Calculated properties

zinc-blende Si0.5Ge0.5 [F-43m], vacant silicon site complexed with germanium-site phosphorus, an ordered alloy, charge 0, spin 1/2, about Cs symmetry, nucleus: Si with 4 Ge at 2.39 to 2.43 Å, 5.91 Å from the atom with the most spin, mean of 2 alike
functional: DFT-HSE06
remark: the isotropic part lacks core polarization
Si-29 contact hyperfine constant: -19.9 MHz
silicon-29 dipolar hyperfine coupling constant (A∥ − A_iso)/2: -4.04 MHz

Σ85 (760)[001] symmetric tilt grain boundary in fcc Cu
functional: RPBE
remark: the same calculation in r2SCAN missed its lab check; a lower structure may exist; may depend on the cell's size
grain boundary energy: 0.384 J/m2

amorphous Al2O3 surface bearing 7.2 OH groups per nm², reaction SiMe2(NMe2)2 → SiMe2(NMe2)* + NMe2* (SiMe2(NMe2)2 = bis(dimethylamino)dimethylsilane), A = 1.11 nm², P = 10 Pa
functional: transition-state theory on ωB97M-V//r2SCAN+rVV10
remark: r2SCAN+rVV10 missed its lab check on sticking probabilities; one patch of a glass that a learned potential made; other bonds change too; the saddle covers only part of the step; the slab has a lower form; with estimated vibrations
log k (base 10, k in s⁻¹) for the surface reaction from the adsorbed state at 250 °C: -5.1

Zn substituting for one Si atom at a depth of 1.5 Å in Si-terminated IrSi(011), crystal axes b, a, c in order of increasing length
functional: r2SCAN+rVV10 on rescaled rev-vdW-DF2 geometries
remark: the same calculation in rev-vdW-DF2 missed its lab check on pure metals
substitution energy of Zn for Si relative to bulk Zn and bulk Si: 1.83 eV
E_segr from a like site at 4.5 Å depth to this site (negative if exothermic): 0.08 eV

TiO2:Y,H (rutile, 2 Y_Ti + 2 H_i in 8 f.u.), lowest arrangement found, stress-free, space group Ima2, the ideal rutile cell's axes a ≤ b
functional: DFT (LDA)
remark: not checked against measurements
unit-cell edge length a: 4.706 Å
unit-cell edge length b: 4.706 Å
c-axis lattice constant: 3.093 Å
unit-cell volume per formula unit (V/Z): 34.15 Å³
largest cell-angle deviation Δθ_max from 90°: 4.5 degrees

Si3Ge (P-4m2) with As on 2.08% of the Ge sites (2.5×10²⁰ cm⁻³), ordered alloy, periodic array of neutral dopants, at the undoped r2SCAN lattice, no spin-orbit coupling
functional: TASK on r2SCAN geometries
remark: the same calculation in HSE06 missed its lab check
optical effective mass m*_opt from rigidly filling the undoped host's conduction band with as many electrons: 0.448 m_e
unscreened intraband plasma energy ħω_p of the dopant-free host with the Fermi level rigidly shifted to the same electron density: 0.880 eV

B_Ta in TaSi2(10-12) (Si-terminated, site depth 3.3 Å), boron relaxes away from the ideal site
functional: r2SCAN+rVV10 on rescaled rev-vdW-DF2 geometries
remark: the same calculation in rev-vdW-DF2 missed its lab check on pure metals; metastable, as the impurity lies lower away from the site
ΔE_sub (B from BH3(g) − 3/2 H2(g), Ta to Ta(s)): 3.06 eV

CH3CHCH2* → CH3CHCH* + H* on Ni(111)
functional: harmonic transition-state theory on rev-vdW-DF2
remark: this method missed its lab check on barriers
log10(kf/s⁻¹) at 200 °C: 8.5
log10(kf/s⁻¹) at 300 °C: 9.3
log10(kf/s⁻¹) at 400 °C: 9.9
300 °C reverse rate constant per site at unit coverages, log10(k/s⁻¹): 8.1
common logarithm of the reaction probability per molecule striking the surface from the gas at 300 °C: 0.0

hydroxylated monoclinic ZrO2 (-111) surface with a bridging OH density of 4.5 nm⁻², MoCl5 adsorbed, A = 1.33 nm², P = 10 Pa
functional: transition-state theory on rev-vdW-DF2//r2SCAN+rVV10
remark: not checked against measurements; includes a rearrangement of the surface
log10 of the equilibrium fractional coverage by the intact molecule at 250 °C, ignoring reactions: 0.0

(101) face of alpha-cristobalite (SiO2) bearing 4.9 fluorine atoms per square nanometer, Cl atom (bonded to Al) of intact adsorbed AlMe2Cl, coverage 0.61 × 10¹⁴ cm⁻²
functional: r2SCAN on r2SCAN+rVV10 geometries
initial-state Bader charge of Cl (no core hole): -0.82 e
final-state partial charge on Cl from Bader analysis, including the charge of the core hole: 0.01 e
core-hole-induced increase in the adsorbate's Bader electron count (overestimates CT): 0.06

gas-phase dissociative electron attachment e⁻ + SnCl3(NMe2) → SnCl2(NMe2)⁻ + Cl
functional: PBE0-D3(BJ)//ωB97X-D3(BJ)
remark: not checked against measurements
thermochemical threshold Eth(0 K): 0.21 eV

otherwise hydrogen-covered GaN(0001) surface, reaction AlCl3(g) + NH2* → NH(AlCl2)* + HCl(g) (exchange with a surface group; the two bonds swap partners) at a surface Ga atom, 0.75 ML H coverage, H on an adjacent Ga, 1.05 nm² surface cell
functional: HSE06-D3(BJ)//r2SCAN+rVV10
remark: not checked against measurements; no saddle was found; the surface rearranged as it relaxed
activation barrier relative to the adsorbed state: 2.26 eV
overall energy barrier including desorption (largest rise from any state to a later one): 2.26 eV